First-principles data

In5AlAs6 (No. 157), neutral arsenic-site vacancy (site 1 of 3), 36-atom cell, from the pure elements; HSE06 (remark: doubtful: it includes the strain energy of another functional's geometry); formation energy: 3.4 eV
ZnTe2V2O10 (No. 2), neutral oxygen-site vacancy (site 1 of 5), 30-atom cell, from the pure elements; HSE06 (remark: doubtful: it includes the strain energy of another functional's geometry); formation energy: 2.2 eV
Mn2GeI6, neutral manganese antisite on the germanium site in a sheet, 36-atom cell, from the pure elements; HSE06 (remark: not the ground state; doubtful: it includes the strain energy of another functional's geometry); formation energy: -1.8 eV
In3Al2P3As2 (No. 44), neutral aluminum-site vacancy (next to 2 As and 2 P), 30-atom cell, from the pure elements; PBEsol; formation energy: 4.3 eV
Ba4PtAg2 (No. 2), neutral silver antisite on the platinum site, 35-atom cell, from the pure elements; r2SCAN+D3(BJ); formation energy: 1.7 eV
Ba2GeBi5 (I4mm), neutral Bi vacancy (5-fold site), 32-atom cell, from the pure elements; MACE-MPA-0 (machine-learned potential); formation energy: 0.6 eV
La2Ir3PdAl4 (No. 115), neutral aluminum self-interstitial, 40-atom cell, from the pure elements; r2SCAN; formation energy: 2.3 eV
SrPt2Zn3 (No. 191), neutral strontium self-interstitial, 36-atom cell, from the pure elements; PBEsol (remark: doubtful); formation energy: 2.5 eV
La8P4S3 (No. 12), neutral sulfur-site vacancy (site 1 of 2), 30-atom cell, from the pure elements; PET-MAD-S 1.6 (machine-learned potential); formation energy: 5.4 eV
Nb4AlC2As (No. 187), neutral aluminum antisite on the arsenic site, 32-atom cell, from the pure elements; optB86b-vdW (remark: doubtful: it includes the strain energy of another functional's geometry); formation energy: 1.1 eV
ZrTa3Ir4Si4 (No. 6), neutral iridium-site vacancy (site 3 of 4), 24-atom cell, from the pure elements; LDA (remark: doubtful: it includes the strain energy of another functional's geometry); formation energy: 3.0 eV
Ta6CoSn2 (No. 157), neutral tantalum antisite on the tin site, 27-atom cell, from the pure elements; PBEsol; formation energy: 1.3 eV
GeSi5 (No. 3), neutral germanium-site vacancy, 48-atom cell, Ge-rich; HSE06 (remark: doubtful: it includes the strain energy of another functional's geometry); formation energy: 4.3 eV
LaY14Zr (No. 123), neutral zirconium self-interstitial, 32-atom cell, from the pure elements; r2SCAN; formation energy: 1.7 eV
Ca2CrTaO6 (No. 12), neutral calcium-site vacancy, 40-atom cell, from the pure elements; SOGGA11 (remark: not the ground state; doubtful: it includes the strain energy of another functional's geometry); formation energy: 4.2 eV
In7P3As4 (No. 160), neutral phosphorus-site vacancy (site 1 of 3), 42-atom cell, from the pure elements; MACE-MPA-0 (machine-learned potential); formation energy: 1.9 eV